Simulation summary

rVV10 predicts that a nanosheet of VCrP2Se8 (C2, monoclinic) (2L) has a magnetic moment of 0.40 μB per atom.
PET-OMat-S+D3(BJ) (machine-learned potential) gives the (10-10) surface of In3AlGa2N6 (P31m) (10.1 Å film) a γ_surf of 1.50 J/m2.
DFT (PBEsol) gives a Ga substitutional on Sn (Ga_Sn) in Mn3Sn (P63/mmc, hexagonal) (substituted fraction x = 1/6) a cell parameter a of 5.326 Å, a lattice constant c of 4.229 Å, an average distance from the dopant site to its 12 nearest neighbors of 2.626 Å and a relative change in mean atomic volume of -1.955 %.
PET-OMat-S (machine-learned potential) predicts that the neutral Ne interstitial (Ne_i) in YSc2InN4 (Pmm2, orthorhombic) (+2% biaxial epitaxial strain on (001) (ordered-phase indexing), 32-atom simulation cell, elemental phases as reference) has an energy of formation of 5.14 eV.
DFT (PBE) gives ordered MgZnSn0.5Si0.5O4 (Imm2, orthorhombic) a ΔE_mix vs. Imma MgZnSiO4 and Imma MgZnSnO4 of 27.62 meV per atom.
DFT (LDA) gives a nanosheet of BN (P-6m2, hexagonal) (4L) (remark: doubtful) an EA of 1.99 eV. In the lab, BN (cubic, F-43m) shows an electron affinity of -0.3 eV.
RPBE predicts that the (0001) surface of InAl3 (P63/mmc) (5.1 Å film) (remark: doubtful: it includes the strain energy of another functional's geometry) has a γ_surf of 0.39 J/m2.
DFT (PBE) gives the (0001) facet of hcp Zn (P63/mmc, hexagonal) (film thickness 21.6 Å) a DOS near E_F (about ±0.2 eV) of 0.182 states/eV per atom.
WC predicts that the (001) facet of NaCl-type ScC (film thickness 18.5 Å) (remark: doubtful: it includes the strain energy of another functional's geometry) has a γ_surf of 1.50 J/m2.
DFT (r2SCAN) predicts that In3P2As (P3m1) has a calculated largest energy gap near the Fermi level of 0.615 eV and a calculated ε(lowest unoccupied) − ε(highest occupied) of 0.615 eV.
rVV10 predicts that a nanosheet of ordered W0.5Mo0.5Se2 (Pmma, orthorhombic) (1L nanosheet) has a formation energy from the elements of -0.43 eV atom⁻¹.
SevenNet-0 (machine-learned potential) gives the (110) facet of L10 FeNi (film thickness 8.7 Å) a γ_surf of 2.08 J/m2.
MACE-MPA-0 (machine-learned potential) predicts that Ni4Fe3Pt (I4/mmm, tetragonal) has a volume per atom of 12.0 Å3/atom.
PBE+D3 gives the (110) surface of chalcopyrite AgInSe2 (I-42d) (6.4 Å film) an IP of 5.57 eV.
DFT (PBEsol) predicts that a neutral single vacancy (V_Ge) (site 1 of 2) in 4H-Ge (72-atom supercell) has a calculated ε(lowest unoccupied) − ε(highest occupied) of 0.000 eV.
PW91 gives CoNi2Si6 (I4/mmm) a calculated bandgap of 0.00 eV.
PET-OMat-S (machine-learned potential) gives NiCu6 (C2/m, monoclinic) a volume per atom of 11.6 Å3/atom.
rVV10 predicts that a slab cut parallel to the (100) plane of InSb (≈12-Å-thick layer) has a WF of 4.55 eV.
DFT (r2SCAN) gives Ir substituting for Os in ThOs2B2 (Fddd) (25% Ir) a cell parameter a of 6.473 Å, a unit-cell parameter b of 9.144 Å, a lattice constant c of 10.24 Å, an average distance from the dopant site to its 4 nearest neighbors of 2.154 Å and a relative change in mean atomic volume of -0.081 %.
SevenNet-l3i5 (machine-learned potential) predicts that K2WBr5Cl (I4mm) has a volume per atom of 32.8 Å3/atom.
rev-vdW-DF2 gives a Sb substitutional on S (Sb_S) in PbS (P63mc, hexagonal) (substituted fraction x = 1/18) a cell parameter a of 4.114 Å, a lattice constant c of 7.443 Å, an average distance from the dopant site to its 6 nearest neighbors of 3.092 Å and a relative change in mean atomic volume of 0.188 %.
MACE-MPA-0 (machine-learned potential) gives the (11-20) facet of Ca2NI (R-3m, rhombohedral) (film thickness 3.8 Å) a γ_surf of 0.39 J/m2.
PBEsol+D3(BJ) gives NaBiF4 (R-3m, rhombohedral) a G_Hill of 26.56 GPa, a Young's modulus (Voigt–Reuss–Hill average) of 68.14 GPa, an elastic stiffness coefficient c11 of 117.3 GPa, an elastic stiffness coefficient c12 of 50.30 GPa and an elastic stiffness coefficient c13 of 30.43 GPa.
DFT (PBE) gives the (11-20) facet of In2GaAs3 (P3m1, trigonal) (film thickness 4.3 Å) an IP of 5.16 eV.